[r2SCAN with spin-orbit coupling] rhombohedral Na3La5Sb6 in R3: valley splitting of the valence edge in r2SCAN = 0.000 meV
[r2SCAN with spin-orbit coupling] tetragonal ordered Mg0.5Zn0.5Se in I-42d: valley splitting of the valence edge in r2SCAN = 0.000 meV
[r2SCAN with spin-orbit coupling] half-Heusler HfPdSn in F-43m: valley splitting of the valence edge in r2SCAN = 0.000 meV
[r2SCAN with spin-orbit coupling] monoclinic LuYCu2Te4 in P2/m: valley splitting of the valence edge in r2SCAN = 0.000 meV